Computed values

r²SCAN-D4//PBE0-D3(BJ) predicts that the gas-phase reaction MgCp(iPr) → MgCp + iPr (remark: not checked against measurements) has a BDE at 298 K of 185.9 kJ mol⁻¹.
ωB97M(2)//PBE0-D3(BJ) predicts that the gas-phase reaction Ca(dmae)2 → Ca(dmae) + dmae (dmae: 2-dimethylaminoethoxo) (remark: not checked against measurements) has a BDE at 298 K of 452.3 kJ mol⁻¹.
ωB97M(2)//PBE0-D3(BJ) gives the gas-phase reaction FeCpEt(CO)2 → FeEt(CO)2 + Cp (remark: not checked against measurements; far from the other functionals) a BDE at 298 K of 424.0 kJ mol⁻¹.
CCSD(T)//PBE0-D3(BJ) predicts that the gas-phase reaction BiEt2 → BiEt + Et (remark: not checked against measurements) has a BDE at 298 K of 156.3 kJ mol⁻¹.
PBE0-D3(BJ) gives the gas-phase reaction AlEt3(OMe2) → AlEt3 + Me2O (remark: this method missed its lab check) a BDE at 298 K of 79.6 kJ mol⁻¹ and a reaction entropy change at 298 K, 1 bar of 157 J/(mol K).
ωB97M-V//PBE0-D3(BJ) predicts that the gas-phase reaction Si(iPr)4 → Si(iPr)3 + iPr has a BDE at 298 K of 352.3 kJ mol⁻¹, a G(products) − G(reactants) at 298 K and 1 bar of 284 kJ mol⁻¹, a G(products) − G(reactants) at 500 K and 1 bar of 238 kJ mol⁻¹ and a G(products) − G(reactants) at 700 K and 1 bar of 193 kJ mol⁻¹.
ωB97M(2)//PBE0-D3(BJ) gives the gas-phase reaction GaEt3(PMe3) → GaEt3 + PMe3 (remark: this method missed its lab check) a BDE at 298 K of 79.5 kJ mol⁻¹.
PBE0-D3(BJ) gives the gas-phase reaction ZnMe(Me-amd) → Zn(Me-amd) + Me (Me-amd: N,N'-dimethylacetamidinato) (remark: the same calculation in ωB97M-V missed its lab check) a BDE at 298 K of 298.8 kJ mol⁻¹ and a reaction entropy change at 298 K, 1 bar of 143 J/(mol K).
r²SCAN-D4//PBE0-D3(BJ) predicts that the gas-phase reaction Y(iPr-amd)3 → Y(iPr-amd)2 + iPr-amd (iPr-amd: N,N'-diisopropylacetamidinato) (remark: not checked against measurements; the functionals disagree widely) has a BDE at 298 K of 469.2 kJ mol⁻¹.
ωB97M-V//PBE0-D3(BJ) predicts that the gas-phase reaction Ir(triaz)3 → Ir(triaz)2 + triaz (triaz: 1,3-diisopropyltriazenido) (remark: not checked against measurements) has a BDE at 298 K of 304.7 kJ mol⁻¹, a G(products) − G(reactants) at 298 K and 1 bar of 232 kJ mol⁻¹, a G(products) − G(reactants) at 500 K and 1 bar of 181 kJ mol⁻¹ and a G(products) − G(reactants) at 700 K and 1 bar of 130 kJ mol⁻¹.
r²SCAN-D4//PBE0-D3(BJ) gives the gas-phase reaction BHCl2 → BCl2 + H (remark: not checked against measurements) a BDE at 298 K of 414.4 kJ mol⁻¹.
ωB97M(2)//PBE0-D3(BJ) gives the gas-phase reaction Zr(iPr)(NMe2)3 → Zr(NMe2)3 + iPr (remark: not checked against measurements) a BDE at 298 K of 271.2 kJ mol⁻¹.